## Cd4TeSe3 (100) surface (#25)
r²SCAN+rVV10 results
surface energy: 0.4 J/m2

## Ti2AlGe3 (Amm2), (113) surface
r²SCAN results
surface energy: 1.4 J/m2

## CaNbO3 (010) surface (#62)
PBEsol results
surface energy: 1.3 J/m2

## double perovskite Ca2ScTaO6 (010) surface
r²SCAN results
surface energy: 1.4 J/m2